hexagonal SiC (P63mc), substitutional Mg on the Si site at the C core of the basal 90° Shockley partial dislocation, 4H polytype, Burgers vector 1/3⟨1-100⟩, line along ⟨11-20⟩, glide plane (0001), core structure: glide set, with the double-period reconstruction, one defect per 12.3 Å of line by HSE06 on r2SCAN geometries (remark: the same calculation in r2SCAN missed its lab check in Si) -> Eb to the dislocation (Eb > 0 attractive), EF at midgap, q_core = -1, q_bulk = -2 1.03 eV, dislocation binding energy of the defect with charge 0, positive if attractive 2.02 eV, dislocation binding energy of the defect with charge -1, positive if attractive 1.45 eV, dislocation binding energy of the defect with charge -2, positive if attractive 0.98 eV
cubic Si (Fd-3m), aluminum interstitial at the 90° Shockley partial, Burgers vector 1/6⟨112⟩, line along ⟨110⟩, glide plane (111), core structure: glide set, with the single-period reconstruction, one defect per 15.4 Å of line by r2SCAN (remark: this method missed its lab check; the clean core has a lower form, which was corrected for) -> dislocation binding energy of the defect with charge +1, positive if attractive 0.92 eV